## Ge2Zr3 in P4/mbm, no. 127
r2SCAN results
remark: metallic, and in good metals electrons carry most of the heat
electronic thermal conductivity at 300 K from the Wiedemann–Franz law (PBEsol): 22 W/m·K
ratio of bulk modulus to shear modulus: 1.53
longitudinal wave speed c_L: 5.85 km/s
sound velocity v_T (shear mode): 3.46 km/s
average speed of sound: 3.83 km/s
Debye temperature: 424 K
minimum lattice contribution to the thermal conductivity: 0.98 W/m·K

## N2YZr in P4/mmm, no. 123
r2SCAN results
remark: metallic, and in good metals electrons carry most of the heat
carrier thermal conductivity at 300 K according to the Wiedemann–Franz law: 39 W/m·K
ratio of bulk modulus to shear modulus: 1.38
longitudinal wave speed c_L: 8.02 km/s
sound velocity v_T (shear mode): 4.87 km/s
average speed of sound: 5.38 km/s
Debye temperature: 678 K
minimum lattice contribution to the thermal conductivity: 1.8 W/m·K

## SrRhSn in P4/nmm
r²SCAN+rVV10 results
remark: metallic, and in good metals electrons carry most of the heat
κ_e at 300 K (Wiedemann–Franz, r2SCAN): 20 W/m·K
ratio of bulk modulus to shear modulus: 1.95
longitudinal wave speed c_L: 3.77 km/s
sound velocity v_T (shear mode): 2.08 km/s
average speed of sound: 2.32 km/s
Debye temperature: 235 K
minimum lattice contribution to the thermal conductivity: 0.51 W/m·K

## Cu2GePSr in I4mm, no. 107
r2SCAN results
remark: metallic, and in good metals electrons carry most of the heat
carrier thermal conductivity at 300 K according to the Wiedemann–Franz law: 45 W/m·K
ratio of bulk modulus to shear modulus: 1.49
longitudinal wave speed c_L: 5.19 km/s
sound velocity v_T (shear mode): 3.09 km/s
average speed of sound: 3.42 km/s
Debye temperature: 393 K
minimum lattice contribution to the thermal conductivity: 0.94 W/m·K

## Al2MgRh4Sc in P4/mmm, no. 123
r2SCAN results
remark: metallic, and in good metals electrons carry most of the heat
carrier thermal conductivity at 300 K according to the Wiedemann–Franz law: 160 W/m·K
ratio of bulk modulus to shear modulus: 1.86
longitudinal wave speed c_L: 6.23 km/s
sound velocity v_T (shear mode): 3.49 km/s
average speed of sound: 3.88 km/s
Debye temperature: 476 K
minimum lattice contribution to the thermal conductivity: 1.2 W/m·K

## CoIn5Y in P4/mmm, no. 123
r2SCAN results
remark: metallic, and in good metals electrons carry most of the heat
carrier thermal conductivity at 300 K according to the Wiedemann–Franz law: 54 W/m·K
ratio of bulk modulus to shear modulus: 1.90
longitudinal wave speed c_L: 4.09 km/s
sound velocity v_T (shear mode): 2.28 km/s
average speed of sound: 2.54 km/s
Debye temperature: 270 K
minimum lattice contribution to the thermal conductivity: 0.61 W/m·K

## CuNi2Ti in Pmmn, no. 59
r2SCAN results
remark: metallic, and in good metals electrons carry most of the heat
carrier thermal conductivity at 300 K according to the Wiedemann–Franz law: 52 W/m·K
ratio of bulk modulus to shear modulus: 2.71
longitudinal wave speed c_L: 5.99 km/s
sound velocity v_T (shear mode): 2.98 km/s
average speed of sound: 3.34 km/s
Debye temperature: 437 K
minimum lattice contribution to the thermal conductivity: 1.3 W/m·K

## Ba2In3Mg in Cm, no. 8
r2SCAN results
remark: metallic, and in good metals electrons carry most of the heat
carrier thermal conductivity at 300 K according to the Wiedemann–Franz law: 11 W/m·K
ratio of bulk modulus to shear modulus: 1.49
longitudinal wave speed c_L: 3.33 km/s
sound velocity v_T (shear mode): 1.99 km/s
average speed of sound: 2.20 km/s
Debye temperature: 204 K
minimum lattice contribution to the thermal conductivity: 0.39 W/m·K

## Mo3W in Pm-3n, no. 223
r2SCAN results
remark: metallic, and in good metals electrons carry most of the heat
carrier thermal conductivity at 300 K according to the Wiedemann–Franz law: 38 W/m·K
ratio of bulk modulus to shear modulus: 2.45
longitudinal wave speed c_L: 5.92 km/s
sound velocity v_T (shear mode): 3.04 km/s
average speed of sound: 3.41 km/s
Debye temperature: 403 K
minimum lattice contribution to the thermal conductivity: 1.1 W/m·K

## AgMg2Sr in Cmcm, no. 63
r2SCAN results
remark: metallic, and in good metals electrons carry most of the heat
carrier thermal conductivity at 300 K according to the Wiedemann–Franz law: 46 W/m·K
ratio of bulk modulus to shear modulus: 1.89
longitudinal wave speed c_L: 3.86 km/s
sound velocity v_T (shear mode): 2.15 km/s
average speed of sound: 2.39 km/s
Debye temperature: 237 K
minimum lattice contribution to the thermal conductivity: 0.50 W/m·K

## O5Sc4 in I4/m, no. 87
r2SCAN results
remark: metallic, and in good metals electrons carry most of the heat
carrier thermal conductivity at 300 K according to the Wiedemann–Franz law: 24 W/m·K
ratio of bulk modulus to shear modulus: 1.65
longitudinal wave speed c_L: 8.65 km/s
sound velocity v_T (shear mode): 5.01 km/s
average speed of sound: 5.56 km/s
Debye temperature: 731 K
minimum lattice contribution to the thermal conductivity: 2.0 W/m·K

## Al3Ni2Ti in P4/mmm, no. 123
r2SCAN results
remark: metallic, and in good metals electrons carry most of the heat
carrier thermal conductivity at 300 K according to the Wiedemann–Franz law: 50 W/m·K
ratio of bulk modulus to shear modulus: 1.75
longitudinal wave speed c_L: 7.15 km/s
sound velocity v_T (shear mode): 4.07 km/s
average speed of sound: 4.53 km/s
Debye temperature: 571 K
minimum lattice contribution to the thermal conductivity: 1.5 W/m·K

## DyCuCd in P-62m
r2SCAN results
remark: metallic, and in good metals electrons carry most of the heat
carrier thermal conductivity at 300 K according to the Wiedemann–Franz law: 30 W/m·K
ratio of bulk modulus to shear modulus: 2.45
longitudinal wave speed c_L: 3.68 km/s
sound velocity v_T (shear mode): 1.89 km/s
average speed of sound: 2.12 km/s
Debye temperature: 231 K
minimum lattice contribution to the thermal conductivity: 0.56 W/m·K

## FeRu2Si in Fm-3m, no. 225
r2SCAN results
remark: metallic, and in good metals electrons carry most of the heat
electronic thermal conductivity at 300 K from the Wiedemann–Franz law (PBEsol): 39 W/m·K
ratio of bulk modulus to shear modulus: 1.97
longitudinal wave speed c_L: 6.95 km/s
sound velocity v_T (shear mode): 3.82 km/s
average speed of sound: 4.26 km/s
Debye temperature: 545 K
minimum lattice contribution to the thermal conductivity: 1.5 W/m·K

## BaMgZnGa2 in I-4m2
r2SCAN results
remark: metallic, and in good metals electrons carry most of the heat
carrier thermal conductivity at 300 K according to the Wiedemann–Franz law: 34 W/m·K
ratio of bulk modulus to shear modulus: 1.40
longitudinal wave speed c_L: 4.21 km/s
sound velocity v_T (shear mode): 2.55 km/s
average speed of sound: 2.82 km/s
Debye temperature: 292 K
minimum lattice contribution to the thermal conductivity: 0.63 W/m·K

## AgAu2Mg2Sc2Zn in P-4m2, no. 115
r2SCAN results
remark: metallic, and in good metals electrons carry most of the heat
carrier thermal conductivity at 300 K according to the Wiedemann–Franz law: 37 W/m·K
ratio of bulk modulus to shear modulus: 2.50
longitudinal wave speed c_L: 4.19 km/s
sound velocity v_T (shear mode): 2.14 km/s
average speed of sound: 2.40 km/s
Debye temperature: 271 K
minimum lattice contribution to the thermal conductivity: 0.68 W/m·K